alpha-BaZr(PO4)2(11-2) surface | DD-RSH-CAM, as a correction to r2SCAN+rVV10 | DD-RSH-CAM ionization potential: 10.38 eV | DD-RSH-CAM electron affinity: 1.68 eV
Ca5CdO6(131) surface (space group C2/m) | DD-RSH-CAM, as a correction to r2SCAN | DD-RSH-CAM ionization potential: 5.94 eV | DD-RSH-CAM electron affinity: -0.15 eV
InO(OH) (space group Pmn2_1), (010) face | DD-RSH-CAM, as a correction to r2SCAN+rVV10 (remark: about 1.2 eV more on a face of like energy) | DD-RSH-CAM ionization potential: 7.20 eV | DD-RSH-CAM electron affinity: 2.16 eV
orthorhombic CaHfO3(010) surface | DD-RSH-CAM, as a correction to r2SCAN | DD-RSH-CAM ionization potential: 7.14 eV | DD-RSH-CAM electron affinity: -0.46 eV
MgHgTe2(110) surface (space group I-42d) | DD-RSH-CAM, as a correction to r2SCAN+rVV10 | DD-RSH-CAM ionization potential: 6.01 eV | DD-RSH-CAM electron affinity: 3.99 eV
InSiS3 (space group P-31m), (0001) surface | DD-RSH-CAM, as a correction to r2SCAN+rVV10 | DD-RSH-CAM ionization potential: 6.91 eV | DD-RSH-CAM electron affinity: 4.44 eV
K2GeAs2(010) surface (space group Ibam) | DD-RSH-CAM, as a correction to r2SCAN+rVV10 | DD-RSH-CAM ionization potential: 3.44 eV | DD-RSH-CAM electron affinity: 1.47 eV
TlNdTe4(001) surface (space group P4/nbm) | DD-RSH-CAM, as a correction to r2SCAN+rVV10 (remark: 4f levels left out) | DD-RSH-CAM ionization potential: 3.80 eV | DD-RSH-CAM electron affinity: 3.29 eV
AgMgGaTe3(110) surface (space group C222_1) | DD-RSH-CAM, as a correction to r2SCAN+rVV10 (remark: about 0.4 eV more on a face of like energy) | DD-RSH-CAM ionization potential: 5.49 eV | DD-RSH-CAM electron affinity: 3.13 eV
Li2ZnSnS4 (space group Pc), (010) surface | DD-RSH-CAM, as a correction to r2SCAN+rVV10 | DD-RSH-CAM ionization potential: 7.44 eV | DD-RSH-CAM electron affinity: 3.21 eV
TbSeBr(001) surface (space group Pmmn) | DD-RSH-CAM, as a correction to r2SCAN+rVV10 (remark: 4f levels left out) | DD-RSH-CAM ionization potential: 7.51 eV | DD-RSH-CAM electron affinity: 3.65 eV
Ba2Sr(PO4)2 (space group R-3m), (0001) surface | DD-RSH-CAM, as a correction to r2SCAN | DD-RSH-CAM ionization potential: 6.11 eV | DD-RSH-CAM electron affinity: -3.16 eV
orthorhombic MgSiN2(010) surface (space group Pna2_1) | DD-RSH-CAM, as a correction to r2SCAN+rVV10 | DD-RSH-CAM ionization potential: 6.99 eV | DD-RSH-CAM electron affinity: 0.49 eV
Ba3Lu4O9 (space group R3), (02-27) surface | DD-RSH-CAM, as a correction to r2SCAN+rVV10 (remark: about 0.4 eV more on a face of like energy) | DD-RSH-CAM ionization potential: 5.70 eV | DD-RSH-CAM electron affinity: -0.62 eV
Ba4Nb2O9 (space group P63/m), (0001) surface | DD-RSH-CAM, as a correction to r2SCAN | DD-RSH-CAM ionization potential: 5.10 eV | DD-RSH-CAM electron affinity: -1.71 eV
Mg3TeO6(11-20) surface (space group R-3) | DD-RSH-CAM, as a correction to r2SCAN+rVV10 (remark: about 0.6 eV more on a face of like energy) | DD-RSH-CAM ionization potential: 8.24 eV | DD-RSH-CAM electron affinity: 0.88 eV
NaBa2IO6(111) surface (space group Fm-3m) | DD-RSH-CAM, as a correction to r2SCAN+rVV10 | DD-RSH-CAM ionization potential: 6.08 eV | DD-RSH-CAM electron affinity: -0.42 eV
Mg2PN3(100) surface (space group Cmc2_1) | DD-RSH-CAM, as a correction to r2SCAN (remark: about 1.2 eV more on a face of like energy) | DD-RSH-CAM ionization potential: 4.86 eV | DD-RSH-CAM electron affinity: -1.15 eV
BaC2O2N4·3H2O (space group P21/c), (100) surface | DD-RSH-CAM, as a correction to r2SCAN+rVV10 (remark: about 0.7 eV more on a face of like energy) | DD-RSH-CAM ionization potential: 8.00 eV | DD-RSH-CAM electron affinity: -0.12 eV
La3AgSiS7(10-10) surface (space group P6_3) | DD-RSH-CAM, as a correction to r2SCAN+rVV10 | DD-RSH-CAM ionization potential: 6.43 eV | DD-RSH-CAM electron affinity: 3.37 eV
CuGaSnS4(100) surface (space group I-4) | DD-RSH-CAM, as a correction to r2SCAN+rVV10 (remark: a learned potential puts a cut that couldn't be used 0.06 J/m² lower) | DD-RSH-CAM ionization potential: 7.07 eV | DD-RSH-CAM electron affinity: 4.24 eV
orthorhombic ZnSiN2 (space group Pna21), (100) surface | DD-RSH-CAM, as a correction to r2SCAN+rVV10 | DD-RSH-CAM ionization potential: 7.40 eV | DD-RSH-CAM electron affinity: 1.79 eV
Ba2HgO2Cl2 (space group C2/m), (001) surface, against: GaAs | DD-RSH-CAM, as a correction to r2SCAN+rVV10 | DD-RSH-CAM ionization potential: 7.55 eV | DD-RSH-CAM electron affinity: 0.75 eV
cryolite-type Na3InF6(10-2) surface | DD-RSH-CAM, as a correction to r2SCAN+rVV10 (remark: about 1.1 eV more on a face of like energy) | DD-RSH-CAM ionization potential: 12.37 eV | DD-RSH-CAM electron affinity: 0.16 eV